Calculated properties

Calculations on KNa2ZnH5 [Immm] (-1.5% biaxial strain in the (001) plane) with PBEsol+D3 yield a calculated smallest direct gap of 1.728 eV.
Calculations on GaAlPSb [P-4m2] (at 4.5 GPa) with DFT (PBEsol) yield a calculated smallest direct gap of 0.315 eV.